Simulation summary

[r2SCAN+rVV10] CF4 adsorbed on fluorinated rutile SnO2(110), with 4.7 terminal F and 4.7 bridging F per nm², coverage 0.78 per nm², intact: shortest non-bonded adsorbate F to surface Sn distance = 3.46 Å, largest change in C-F bond length on adsorption = 0.011 Å